At the DFT (LDA) level, rutile-phase TiO2 containing 1 Sc and 1 V in place of Ti atoms per 16 formula units (lowest-energy configuration found, relaxed at zero stress, space group Cm, ideal rutile axes a ≤ b, single domain, clamped, 0 K) (remark: the same calculation in r2SCAN+rVV10 missed its lab check; the cell is polar, so this may be a frozen ferroelectric's response; undoped rutile TiO2 comes out much too soft) shows a permittivity between fields of ±1 MV/cm (along c) of 196, a polarization induced by 1 MV/cm (along c, in the stiffer sense) of 16.51 μC/cm², an energy density stored at 1 MV/cm (along c, in the stiffer sense) of 7.79 J/cm³, a polarization induced by 1 MV/cm (along c, in the softer sense) of 18.02 μC/cm² and an energy density stored at 1 MV/cm (along c, in the softer sense) of 8.64 J/cm³.
According to DFT-PBEsol, (P + Li)-doped rutile TiO2 (16-f.u. cell, Ti sites substituted with 3 P and 1 Li) (lowest-energy arrangement identified, unstressed, P1, a ≤ b in the ideal rutile setting, single-domain constant-strain response at 0 K) (remark: the same calculation in r2SCAN+rVV10 missed its lab check; the rutile cell can't hold a distortion that may lower it; the cell is polar, so this may be a frozen ferroelectric's response; undoped rutile TiO2 comes out much too soft) has a permittivity between fields of ±1 MV/cm (along c) of 51.6, a polarization induced by 1 MV/cm (along c, in the stiffer sense) of 4.40 μC/cm², an energy density stored at 1 MV/cm (along c, in the stiffer sense) of 2.18 J/cm³, a polarization induced by 1 MV/cm (along c, in the softer sense) of 4.55 μC/cm² and an energy density stored at 1 MV/cm (along c, in the softer sense) of 2.29 J/cm³.
According to DFT (LDA), a (110) superlattice of perovskite BaTiO3 and BaZrO3 (3 and 1 cation planes in turn, stress-free, space group Pmm2, pseudocubic axes a ≤ b, single domain at 0 K and fixed strain) (remark: the same calculation in r2SCAN+rVV10 missed its lab check; the cell is polar, so this may be a frozen ferroelectric's response) has a permittivity between fields of ±1 MV/cm (normal to the layers) of 110, a polarization induced by 1 MV/cm (normal to the layers) of 9.69 μC/cm² and an energy density stored at 1 MV/cm (normal to the layers) of 4.64 J/cm³.
At the DFT-PBEsol level, Sr5Ti4O13:K,Ta (RP structure, 2 K_Sr and 2 Ta_Ti per 2 f.u.) (lowest-energy arrangement found, stress-free, space group C2, axes of the ideal Ruddlesden-Popper cell with a ≤ b, single domain at 0 K, clamped strain) (remark: the same calculation in r2SCAN+rVV10 missed its lab check; the cell is polar, so this may be a frozen ferroelectric's response) shows a permittivity between fields of ±1 MV/cm (along b) of 143, a polarization induced by 1 MV/cm (along b) of 12.55 μC/cm² and an energy density stored at 1 MV/cm (along b) of 4.35 J/cm³.
According to DFT-PBEsol, Ba-doped Sr5Ti4O13 (Ruddlesden-Popper phase, 2 Sr replaced per 2 formula units) (lowest arrangement found, stress-free, space group Cc, the ideal Ruddlesden-Popper cell's axes a ≤ b, single domain at 0 K and fixed strain) (remark: the same calculation in r2SCAN+rVV10 missed its lab check; functionals disagree on whether it's polar; seems to include a switch that may be irreversible; the cell is polar, so this may be a frozen ferroelectric's response) has a permittivity between fields of ±1 MV/cm (along b) of 210, a polarization induced by 1 MV/cm (along b, in the stiffer sense) of 11.00 μC/cm², an energy density stored at 1 MV/cm (along b, in the stiffer sense) of 4.35 J/cm³, a polarization induced by 1 MV/cm (along b, in the softer sense) of 25.95 μC/cm² and an energy density stored at 1 MV/cm (along b, in the softer sense) of 4.19 J/cm³.
At the DFT (LDA) level, (Sr + Ta)-doped rutile TiO2 (16-f.u. cell, Ti sites substituted with 1 Sr and 2 Ta) (lowest-energy arrangement identified, unstressed, P1, a ≤ b in the ideal rutile setting, single-domain constant-strain response at 0 K) (remark: the same calculation in r2SCAN+rVV10 missed its lab check; the rutile cell can't hold a distortion that may lower it; the cell is polar, so this may be a frozen ferroelectric's response; undoped rutile TiO2 comes out much too soft) shows a permittivity between fields of ±1 MV/cm (along c) of 260, a polarization induced by 1 MV/cm (along c, in the stiffer sense) of 16.38 μC/cm², an energy density stored at 1 MV/cm (along c, in the stiffer sense) of 7.49 J/cm³, a polarization induced by 1 MV/cm (along c, in the softer sense) of 29.42 μC/cm² and an energy density stored at 1 MV/cm (along c, in the softer sense) of 16.94 J/cm³.
According to DFT (LDA), rock-salt MgO with 1 Ga for Mg and 1 Li for Mg in 16 formula units (lowest arrangement found, stress-free, space group I4/mmm, pseudocubic axes a ≤ b ≤ c, single domain at 0 K and fixed strain) (remark: not checked against measurements; r2SCAN+rVV10 misses the rise in permittivity seen in real (Be,Mg)O films) has a permittivity between fields of ±1 MV/cm (along b) of 10.4, a polarization induced by 1 MV/cm (along b) of 0.83 μC/cm² and an energy density stored at 1 MV/cm (along b) of 0.41 J/cm³.
According to DFT (LDA), anatase TiO2 co-doped with 1 Bi on Ti and 1 F on O sites per 16 formula units (space group P1, lowest-energy configuration sampled, fully relaxed at zero pressure, a ≤ b in the parent anatase frame, single domain, strain held fixed, 0 K) (remark: the same calculation in r2SCAN+rVV10 missed its lab check; functionals give different space groups; the cell is polar, so this may be a frozen ferroelectric's response) has a permittivity between fields of ±1 MV/cm (along b) of 77.1, a polarization induced by 1 MV/cm (along b, in the stiffer sense) of 5.47 μC/cm², an energy density stored at 1 MV/cm (along b, in the stiffer sense) of 2.56 J/cm³, a polarization induced by 1 MV/cm (along b, in the softer sense) of 8.01 μC/cm² and an energy density stored at 1 MV/cm (along b, in the softer sense) of 2.67 J/cm³.
According to r²SCAN+rVV10 with PBEsol's Born charges and ε∞, the 8-formula-unit perovskite BaZrO3 cell containing 1 Ga and 1 Ta in place of Zr atoms (lowest-energy ordering found, zero-stress cell, space group P4/m, pseudocubic lattice parameters a ≤ b ≤ c, single domain at 0 K under fixed strain) (remark: not checked against measurements; its symmetry isn't settled) has a permittivity between fields of ±1 MV/cm (along a) of 48.7, a polarization induced by 1 MV/cm (along a) of 4.23 μC/cm² and an energy density stored at 1 MV/cm (along a) of 2.11 J/cm³.
At the DFT-PBEsol level, rock-salt MgO with 2 Nb for Mg and 6 Li for Mg in 16 formula units (lowest arrangement found, stress-free, space group Fmmm, pseudocubic axes a ≤ b ≤ c, single domain at 0 K and fixed strain) (remark: not checked against measurements; r2SCAN+rVV10 misses the rise in permittivity seen in real (Be,Mg)O films) shows a permittivity between fields of ±1 MV/cm (along c) of 16.3, a polarization induced by 1 MV/cm (along c) of 1.36 μC/cm² and an energy density stored at 1 MV/cm (along c) of 0.68 J/cm³.
According to DFT (LDA), anatase TiO2 with 1 Bi for Ti and 1 interstitial H in 16 formula units (lowest arrangement found, stress-free, space group Pm, the ideal anatase cell's axes a ≤ b, single domain at 0 K and fixed strain) (remark: the same calculation in r2SCAN+rVV10 missed its lab check) has a permittivity between fields of ±1 MV/cm (along b) of 48.2, a polarization induced by 1 MV/cm (along b) of 4.18 μC/cm² and an energy density stored at 1 MV/cm (along b) of 2.07 J/cm³.
At the DFT (LDA) level, perovskite-type BaZrO3 in which silicon replaces 1 of the zirconium atoms in 8 formula units (zero stress, P1, pseudocubic a ≤ b ≤ c, monodomain, 0 K, clamped) (remark: not checked against measurements; functionals disagree on how polar it is) shows a permittivity between fields of ±1 MV/cm (along c) of 79.1, a polarization induced by 1 MV/cm (along c, in the stiffer sense) of 6.56 μC/cm², an energy density stored at 1 MV/cm (along c, in the stiffer sense) of 2.76 J/cm³, a polarization induced by 1 MV/cm (along c, in the softer sense) of 7.28 μC/cm² and an energy density stored at 1 MV/cm (along c, in the softer sense) of 2.72 J/cm³.